Simulation summary

r2SCAN predicts that BaAg2Sn2 intermetallic in #139 has an a-axis lattice constant of 4.844 Å, a cell length c of 11.52 Å, a density ρ of 7.255 g/cm^3, a nearest-neighbor distance averaged over all atoms of 2.996 Å and a minimum atomic pair distance r_min of 2.815 Å. Experiment gives it a = 4.81, c = 11.35 Å (ThCr2Si2 type, X-ray diffraction) and a density of 7.47 g/cm³ (ThCr2Si2 type, X-ray density, X-ray diffraction). HSE06+D3(BJ) gives arsenic at the tellurium position in S1 Te1 W1 in #187 (1 in 8) a computed E_gap (HOMO-LUMO) of 0.000 eV. r2SCAN predicts that a neutral Te vacancy in Ti2Te in I4/mmm (27-atom cell) has an average outward displacement of the defect's nearest neighbors of 0.012 Å and a max. displacement of host atoms of 0.103 Å. PBEsol gives Pd substituting for Ru in Nb4VRu in P4/mmm (1 in 4) an energy of substitution of 0.57 eV.